First-principles data

PBEsol+DMFT gives InNi3 (P6_3/mmc) (pressure: 8 GPa) a largest lasting moment of a d shell in the paramagnet of 0.163 μB, a largest instantaneous moment of a d shell of 0.996 μB and a mass enhancement of the quasiparticles of 1.782.

PBEsol+DMFT predicts that Sc4FeCu3 (Pmmm) has a largest lasting moment of a d shell in the paramagnet of 0.259 μB, a largest instantaneous moment of a d shell of 1.689 μB and a mass enhancement of the quasiparticles of 1.087.